Computed values

| crystal | method | remark | result |
|---|---|---|---|
| the gas-phase reaction SiH2Me2 + H2O → SiH2Me(OH) + CH4 | transition-state theory on r2SCAN-D4//PBE0-D3(BJ) | not checked against measurements; the barrier from the reactants' complex may be much higher | decadic logarithm of the rate per molecule (s⁻¹) at T = 200 °C with 100 Pa of the co-reactant -16.2; decadic logarithm of the rate per molecule (s⁻¹) at T = 300 °C with 100 Pa of the co-reactant -12.9; decadic logarithm of the rate per molecule (s⁻¹) at T = 400 °C with 100 Pa of the co-reactant -10.6 |
| the gas-phase reaction VO(OiPr)3 + HF → VOF(OiPr)2 + iPrOH | transition-state theory on ωB97M-V//PBE0-D3(BJ) | not checked against measurements; the barrier from the reactants' complex may be much higher | decadic logarithm of the rate per molecule (s⁻¹) at T = 200 °C with 100 Pa of the co-reactant 1.2; decadic logarithm of the rate per molecule (s⁻¹) at T = 300 °C with 100 Pa of the co-reactant 1.5; decadic logarithm of the rate per molecule (s⁻¹) at T = 400 °C with 100 Pa of the co-reactant 1.7 |
| gas-phase reaction SiF4 + H2O → SiF3(OH) + HF | transition-state theory on r2SCAN-D4//PBE0-D3(BJ) | not checked against measurements; the barrier from the reactants' complex may be much higher | decadic logarithm of the rate per molecule (s⁻¹) at T = 200 °C with 100 Pa of the co-reactant -6.3; decadic logarithm of the rate per molecule (s⁻¹) at T = 300 °C with 100 Pa of the co-reactant -4.6; decadic logarithm of the rate per molecule (s⁻¹) at T = 400 °C with 100 Pa of the co-reactant -3.4 |
| gas-phase reaction Sn(tBu)(NMe2)3 + HF → Sn(tBu)F(NMe2)2 + HNMe2 | transition-state theory on CCSD(T)//PBE0-D3(BJ) | not checked against measurements; the reactants first form a complex; the barrier from the reactants' complex may be much higher | decadic logarithm of the rate per molecule (s⁻¹) at T = 400 °C with 100 Pa of the co-reactant 6.4 |